We ran DFT-r2SCAN on one helium atom introduced into the amorphous Ti37Al27C36 structure (in one cell, at the most stable site, with nearby atoms Al 1.98, C 2.38, Ti 3.09 Å away) (remark: a learned potential made the glass) and found that its He partial volume (approx.) is 5.7 Å3 and its greatest distance moved by a host atom (one of the aluminum atoms) is 0.38 angstrom.